Compound, Space group, Case, Theory, Remark, Result
tetragonal Ag2MgGeTe4, #121, "(100) surface plane, 6.3 Å film", HSE06, -, VBM depth below vacuum 5.94 eV
tetragonal BiAu3Mg2, #123, "(110) surface plane, 4.7 Å film", HSE06, doubtful, electronic density of states near the Fermi level (within about 0.2 eV) 0.453 states/eV per atom
CdZnSeTe, I212121, "neutral Te interstitial, 32-atom cell", SG4, -, calculated width of the largest electronic gap close to E_F 0.448 eV; calculated HOMO-LUMO gap 0.448 eV
rhombohedral CuPt3Ca2, #166, "Co replacing Cu (Co_Cu), 1 in 4", PET-OMat-S (machine-learned potential), -, ΔE_sub 0.50 eV
NiAl5, P4/mmm, "(110) surface, 3.9 Å film", HISS, doubtful, electronic density of states near the Fermi level (within about 0.2 eV) 0.312 states/eV per atom
monoclinic Te4Bi3AsCl4, #8, -, PET-MAD-S 1.6+D3(BJ) (machine-learned potential), -, ΔE_f -0.65 eV per atom
trigonal ordered Hf1.5Zr0.5Al, #164, -, PET-OMAD-S (machine-learned potential), -, S-wave velocity of the polycrystalline material 2.447 km/s; elastic-constant Debye temperature T_D 301.1 K
orthorhombic Ir7Nb5, #25, "Ag replacing Ir (Ag_Ir) (site 5 of 5), 1 in 14", r2SCAN, -, electronic density of states near the Fermi level (within about 0.4 eV) 0.777 states/eV per atom
cubic GaRhHfMg, #216, "In replacing Ga (In_Ga), 1 in 8", r²SCAN+SOC, -, electronic density of states near the Fermi level (within about 0.4 eV) 0.427 states/eV per atom
monoclinic In2HgSe2Te2, #5, "Zn replacing In (Zn_In) (site 1 of 2), 1 in 10", PET-OMat-S+D3(BJ) (machine-learned potential), -, ΔE_sub 0.40 eV
monoclinic Zn3CuPt, #15, "(001) surface plane, 8.7 Å film", HSE06, doubtful, electronic density of states near the Fermi level (within about 0.2 eV) 0.292 states/eV per atom
Ti2SnPtSe8, C2/m, -, HISS, -, calculated band-gap energy 0.85 eV